Calculated properties

## IrCoAl2, (110) film, about 10 Å thick, with Si for the outermost Al
HSE results
density of states N(E) averaged over approximately E$_F$ ± 0.2 eV: 0.195 states/eV per atom

## orthorhombic CaAg$_2$Ga [Pnma, No. 62], (100) surface, thickness t = 11.6 Å
MS-B86bl results
remark: doubtful
density of states N(E) averaged over approximately E$_F$ ± 0.2 eV: 0.374 states/eV per atom

## Ba2YS3 [C2/m], (010) surface, 18.9 Å film
r²SCAN results
density of states N(E) averaged over approximately E$_F$ ± 0.2 eV: 0.323 states/eV per atom

## rhombohedral nickel selenide [R$\bar{3}$m, No. 166], free-standing 2D crystal, thickness of 2 layers
HSE06+D3(BJ) results
density of states N(E) averaged over approximately E$_F$ ± 0.2 eV: 0.549 states/eV per atom

## Pt$_2$Sn$_5$, slab model of the (10$\bar{1}$1) surface, with a thickness of about 8 Å
HSE results
density of states N(E) averaged over approximately E$_F$ ± 0.2 eV: 0.369 states/eV per atom

## tetragonal FePd$_3$ [I4/mmm, No. 139], (100) surface, thickness t = 5.8 Å
r²SCAN results
density of states N(E) averaged over approximately E$_F$ ± 0.2 eV: 0.582 states/eV per atom
spin polarization around the Fermi energy: -42.58 %
highest spin magnetic moment among all atomic sites: 3.650 μ_B

## tetragonal Ta$_3$Ag$_2$ [I4/mmm, No. 139], (110) surface, thickness t = 9.5 Å
GGA-PBEsol results
density of states N(E) averaged over approximately E$_F$ ± 0.2 eV: 0.610 states/eV per atom

## BaPdAgZn, slab model of the (11$\bar{2}$0) surface, thickness ≈ 9 Å, Mg substituted for the outermost Ag
mBEEF results
remark: doubtful
density of states N(E) averaged over approximately E$_F$ ± 0.2 eV: 0.454 states/eV per atom

## tetragonal Ti$_5$Ru$_3$ [P4/mmm, No. 123], (110) surface, thickness t = 4.3 Å
GGA-PBEsol results
density of states N(E) averaged over approximately E$_F$ ± 0.2 eV: 1.305 states/eV per atom

## orthorhombic AgSnCrSe$_3$ [Cmcm, No. 63], (010) surface, thickness t = 14.4 Å
GGA-PBEsol results
density of states N(E) averaged over approximately E$_F$ ± 0.2 eV: 0.215 states/eV per atom
spin polarization around the Fermi energy: 92.21 %
highest spin magnetic moment among all atomic sites: 2.901 μ_B

## Ga7Al3 [C2/m], (100) surface, 14.8 Å film
HSE results
density of states N(E) averaged over approximately E$_F$ ± 0.2 eV: 0.347 states/eV per atom

## monoclinic SrZnSn$_2$ [P2$_1$/m, No. 11], (010) surface, thickness t = 9.0 Å
HISS results
remark: doubtful
density of states N(E) averaged over approximately E$_F$ ± 0.2 eV: 0.263 states/eV per atom

## Y5AuTe4, (001)-oriented film, slab thickness of about 9 Å, indexed in the ordered cell, Y atoms nearest the surface replaced with Gd
GGA-PBEsol results
density of states N(E) averaged over approximately E$_F$ ± 0.2 eV: 1.757 states/eV per atom
spin polarization around the Fermi energy: -69.09 %
highest spin magnetic moment among all atomic sites: 6.960 μ_B

## Hf3ZrCN2 [R3m], (11-20) surface, 6.4 Å film
r²SCAN results
density of states N(E) averaged over approximately E$_F$ ± 0.2 eV: 0.533 states/eV per atom

## HfTi3Pd2 [P4mm], (110) surface, 6.6 Å film
r²SCAN results
density of states N(E) averaged over approximately E$_F$ ± 0.2 eV: 1.228 states/eV per atom

## orthorhombic Ta$_2$SnSe$_4$ [Imm2, No. 44], (100) surface, thickness t = 5.1 Å
GGA-PBEsol results
density of states N(E) averaged over approximately E$_F$ ± 0.2 eV: 0.397 states/eV per atom